Simulation summary

| Formula | System | Functional | Remark | Result |
|---|---|---|---|---|
| Mg-substituted polar orthorhombic ZrO2 with Mg on 6.25% of cation sites and 3.12% of the O sites vacant to compensate it | cell and ions relaxed to zero stress, single Zr30Mg2O62 SQS cell | r²SCAN | not checked against measurements | theoretical electronic band gap (counting any defect levels) 4.18 eV |
| a (100) superlattice of anatase TiO2 and SnO2 | 1 and 1 cation planes in turn, stress-free, space group Pmma | HSE06 on r2SCAN+rVV10 geometries | not checked against measurements | theoretical electronic band gap 3.65 eV |
| polar orthorhombic (Pca21) ZrO2 with Ga on 6.25% of the cation sites and compensating vacancies on 1.56% of the O sites | (111) film at 0% biaxial strain, one quasi-random Zr30Ga2O63 cell | r²SCAN | not checked against measurements | theoretical electronic band gap (counting any defect levels) 4.05 eV |
| rutile phase of TiO2 | +1% biaxially strained (110) film, Imma structure | HSE06 on r2SCAN+rVV10 geometries | not checked against measurements; its symmetry isn't settled | theoretical electronic band gap 3.42 eV |
| Sc-doped t-HfO2 (P42/nmc) with 6.25% cation substitution, 1.56% charge-compensating and 3.12% uncompensated O vacancies per O site | cell and ions relaxed to zero stress, single Hf30Sc2O61 SQS cell | HSE06 on r2SCAN+rVV10 geometries | not checked against measurements; the tetragonal cell is distorted, and is tetragonal only on average | theoretical electronic band gap (counting any defect levels) 2.07 eV |
| tetragonal (P42/nmc) HfO2 with Al on 6.25% of the cation sites, Sc on 6.25% of the cation sites and compensating vacancies on 3.12% of the O sites | stress-free, one quasi-random Hf28Al2Sc2O62 cell | r²SCAN | not checked against measurements; the tetragonal cell is distorted, and is tetragonal only on average | theoretical electronic band gap (counting any defect levels) 4.81 eV |
| polar orthorhombic (Pca21) ZrO2 with Ti on 6.25% of the cation sites | (001) film, equibiaxial strain +2%, one SQS realization (Zr30Ti2O64), lowest unconstrained path found for polarization switching in 32 f.u. | HSE06 on r2SCAN+rVV10 geometries | - | theoretical electronic band gap (at the transition state) 4.75 eV |
| polar o-ZrO2 co-doped on the cation sublattice with In (6.25%) and Nb (6.25%) | cell and ions relaxed to zero stress, single Zr28In2Nb2O64 SQS cell | LDA | not checked against measurements | theoretical electronic band gap (counting any defect levels) 3.19 eV |
| P42/nmc tetragonal Hf0.5Zr0.5O2, Y on 6.25% of cation sites, compensating O vacancies on 1.56% of O sites | in-plane lattice fixed to the polar phase's (111) plane at 0% biaxial strain, most stable orientation of this phase, one Hf15Zr15Y2O63 special quasirandom structure | HSE06 on r2SCAN+rVV10 geometries | not checked against measurements | theoretical electronic band gap (counting any defect levels) 5.82 eV |
| wurtzite GaN with Y on 8.33% of the cation sites | (0001) film at -3% biaxial strain, one quasi-random Ga44Y4N48 cell | r²SCAN | the same calculation in HSE06 missed its lab check | theoretical electronic band gap (counting any defect levels) 2.45 eV |
| Y,Si-codoped polar orthorhombic (Pca2_1) ZrO2 with Y on 6.25% and Si on 3.12% of the cation sites and compensating vacancies on 1.56% of the O sites | σ = 0, Zr29Y2SiO63 SQS (one configuration), lowest path found for P reversal of 32 f.u., no constraint on the path | HSE06 on r2SCAN+rVV10 geometries | - | theoretical electronic band gap (at the transition state) 5.09 eV |
| Gd/Nb co-doped tetragonal HfO2 (P42/nmc) with 3.12% Gd and 3.12% Nb on the cation sites | cell and ions relaxed to zero stress, single Hf30GdNbO64 SQS cell | r²SCAN | not checked against measurements; 4f levels left out | theoretical electronic band gap (counting any defect levels) 3.89 eV |